DFT results

At the r²SCAN+rVV10 level, an inhibitor layer of (3-aminopropyl)triethoxysilane (bound by APTES + H* → SiC7H18NO2* + C2H6O) on amorphous SiO2 with 4.1 OH per nm² (1.45 nm² cell) (remark: this method missed its lab check on layers' densities and losses; one patch of a glass that a learned potential made; the slab has a lower form) shows a reaction energy per newly adsorbed molecule as the surface density rises from 0 to 0.7 molecules/nm² of -1.39 eV, a reaction energy per newly adsorbed molecule as the surface density rises from 0.7 to 1.4 molecules/nm² of -1.30 eV and a reaction energy per newly adsorbed molecule as the surface density rises from 1.4 to 2.1 molecules/nm² of -0.19 eV.
At the BEEF-vdW on rev-vdW-DF2 geometries level, an ordered monolayer of the phosphonic acid C7H9O3P (R-PO(OH)2 → RPO3H* + H*, R = benzyl, H* on a surface anion) on bare wurtzite ZnO(10-10) (remark: not checked against measurements; a small difference, which magnifies errors; at one density or more, protons moved, so the layer isn't quite the equation's product) shows an incremental reaction energy per added molecule (2.39 → 2.98 nm⁻², negative if exothermic) of -2.7 eV and an incremental reaction energy per added molecule (2.98 → 3.98 nm⁻², negative if exothermic) of -1.2 eV.